Q: What does PBE0-D3(BJ)//ωB97X-D3(BJ) give for the gas-phase dissociative electron attachment e⁻ + Ti(NH2)2(NMe2)2 → Ti(NH2)(NMe2)2 + NH2⁻ (remark: not checked against measurements)?
A: The minimum energy thermochemically required for the reaction at 0 K is 3.10 eV.

Q: What does B2GP-PLYP-D3(BJ)//ωB97X-D3(BJ) give for the gas-phase dissociative electron attachment e⁻ + ZrCl3(OSiMe3) → ZrCl3 + OSiMe3⁻ (remark: not checked against measurements)?
A: The minimum energy thermochemically required for the reaction at 0 K is 3.01 eV.

Task: estimate the r²SCAN-D4//ωB97X-D3(BJ) result for the gas-phase ion-pair formation e⁻ + YCp3 → YCp2⁺ + Cp⁻ + e⁻ (remark: not checked against measurements).
Answer: minimum energy thermochemically required for the reaction at 0 K 6.98 eV

Task: estimate the r²SCAN-D4//ωB97X-D3(BJ) result for the gas-phase electron-impact dissociative ionization AcOH + e⁻ → OH⁺ + CH3CO + 2e⁻ (parent molecule: acetic acid).
Answer: minimum energy thermochemically required for the reaction at 0 K 17.52 eV

Task: estimate the r²SCAN-D4//ωB97X-D3(BJ) result for dissociative electron capture by VH yielding V⁻ + H in the gas phase (remark: not checked against measurements).
Answer: minimum energy thermochemically required for the reaction at 0 K 2.15 eV

Task: estimate the CCSD(T)//ωB97X-D3(BJ) result for the gas-phase dissociative ionization e⁻ + BaH → Ba + H⁺ + 2 e⁻ (remark: not checked against measurements).
Answer: minimum energy thermochemically required for the reaction at 0 K 15.56 eV

Task: estimate the B2GP-PLYP-D3(BJ)//ωB97X-D3(BJ) result for the gas-phase dissociative electron attachment e⁻ + ZnCl(NEt2) → ZnCl⁻ + NEt2 (remark: not checked against measurements).
Answer: minimum energy thermochemically required for the reaction at 0 K 0.90 eV

Q: What does ωB97M-V//ωB97X-D3(BJ) give for the gas-phase ion-pair formation e⁻ + GeCl3(NHMe) → GeCl2(NHMe)⁺ + Cl⁻ + e⁻ (remark: not checked against measurements)?
A: The minimum energy thermochemically required for the reaction at 0 K is 7.73 eV.

Q: What does ωB97M-V//ωB97X-D3(BJ) give for the gas-phase EI fragmentation pathway PHBr + e⁻ → PBr + H⁺ + 2e⁻ (remark: not checked against measurements)?
A: The minimum energy thermochemically required for the reaction at 0 K is 16.54 eV.

Task: estimate the ωB97M-V//ωB97X-D3(BJ) result for the gas-phase ion-pair formation e⁻ + HI → I⁺ + H⁻ + e⁻ (remark: not checked against measurements).
Answer: minimum energy thermochemically required for the reaction at 0 K 12.49 eV

Q: What does CCSD(T)//ωB97X-D3(BJ) give for the gas-phase ion-pair formation e⁻ + Zn(OiPr) → Zn⁺ + OiPr⁻ + e⁻ (remark: not checked against measurements)?
A: The minimum energy thermochemically required for the reaction at 0 K is 8.99 eV.

Task: estimate the B2GP-PLYP-D3(BJ)//ωB97X-D3(BJ) result for the gas-phase dissociative ionization e⁻ + NSi2H6 → SiH3N + SiH3⁺ + 2 e⁻ (parent molecule: disilylaminyl radical) (remark: not checked against measurements).
Answer: minimum energy thermochemically required for the reaction at 0 K 12.05 eV

Q: What does PBE0-D3(BJ)//ωB97X-D3(BJ) give for electron-impact ion-pair formation from gas-phase MoCl3Br giving MoCl3⁺ and Br⁻ (remark: not checked against measurements)?
A: The minimum energy thermochemically required for the reaction at 0 K is 8.56 eV.

Q: What does CCSD(T)//ωB97X-D3(BJ) give for the gas-phase dissociative ionization e⁻ + Ta(O)Me → TaO⁺ + CH3 + 2 e⁻ (remark: not checked against measurements)?
A: The minimum energy thermochemically required for the reaction at 0 K is 10.48 eV.

Q: What does CCSD(T)//ωB97X-D3(BJ) give for dissociative electron attachment to gas-phase ZnHBr yielding Br⁻ and ZnH (remark: not checked against measurements)?
A: The minimum energy thermochemically required for the reaction at 0 K is 0.88 eV.

Q: What does r²SCAN-D4//ωB97X-D3(BJ) give for the gas-phase dissociative electron attachment e⁻ + SeMe(vinyl) → SeMe⁻ + C2H3 (remark: not checked against measurements)?
A: The minimum energy thermochemically required for the reaction at 0 K is 1.33 eV.

Task: estimate the PBE0-D3(BJ)//ωB97X-D3(BJ) result for the gas-phase dissociative electron attachment e⁻ + InEtCl2 → InEtCl⁻ + Cl (remark: not checked against measurements).
Answer: minimum energy thermochemically required for the reaction at 0 K 1.91 eV

Q: What does PBE0-D3(BJ)//ωB97X-D3(BJ) give for dissociative electron capture by NiCl yielding Ni⁻ + Cl in the gas phase (remark: not checked against measurements; the double hybrid and the other functionals disagree)?
A: The minimum energy thermochemically required for the reaction at 0 K is 2.74 eV.

Q: What does PBE0-D3(BJ)//ωB97X-D3(BJ) give for the gas-phase ion-pair process e⁻ + IrF3(OH) → IrF3⁺ + OH⁻ + e⁻ (remark: not checked against measurements; includes a large, rough spin-orbit shift; a ground state's spin is unsure)?
A: The minimum energy thermochemically required for the reaction at 0 K is 12.43 eV.

Q: What does PBE0-D3(BJ)//ωB97X-D3(BJ) give for the gas-phase dissociative ionization e⁻ + SiMe3F → SiMe3 + F⁺ + 2 e⁻ (remark: not checked against measurements)?
A: The minimum energy thermochemically required for the reaction at 0 K is 24.04 eV.

Task: estimate the ωB97M-V//ωB97X-D3(BJ) result for the gas-phase dissociative electron attachment e⁻ + BF(NH2) → B(NH2) + F⁻ (remark: not checked against measurements).
Answer: minimum energy thermochemically required for the reaction at 0 K 2.12 eV

Task: estimate the B2GP-PLYP-D3(BJ)//ωB97X-D3(BJ) result for the gas-phase ion-pair formation e⁻ + WF5(OEt) → WF5⁻ + OEt⁺ (rearranged) + e⁻ (remark: not checked against measurements).
Answer: minimum energy thermochemically required for the reaction at 0 K 8.12 eV

Task: estimate the r²SCAN-D4//ωB97X-D3(BJ) result for the gas-phase dissociative electron attachment e⁻ + Ge(OH)(dmap) → Ge(dmap) + OH⁻ (dmap: 1-dimethylamino-2-propoxo) (remark: not checked against measurements).
Answer: minimum energy thermochemically required for the reaction at 0 K 2.67 eV

Task: estimate the B2GP-PLYP-D3(BJ)//ωB97X-D3(BJ) result for the gas-phase dissociative ionization e⁻ + GaCl(NEtMe) → GaCl⁺ + NEtMe + 2 e⁻ (remark: not checked against measurements).
Answer: minimum energy thermochemically required for the reaction at 0 K 10.75 eV